We ran r2SCAN on rhombohedral CsF6Po in R-3m and found that its magnetic moment per atom is 0.00 Bohr magnetons per atom.